Calculated properties

Task: estimate the HSE06 result for CuIn4Sb4S (space group R3m).
Answer: density of states within about 0.2 eV of the Fermi level 0.413 states/eV per atom

Task: estimate the r2SCAN result for NiHg (space group Pm-3m) (-1.5% biaxial strain in the (001) plane).
Answer: density of states within about 0.2 eV of the Fermi level 0.591 states/eV per atom, mean Fermi velocity 5.602 10⁵ m/s, energy relative to the unstrained cell 0.757 meV/atom and mean in-plane stress, positive in tension -0.464 GPa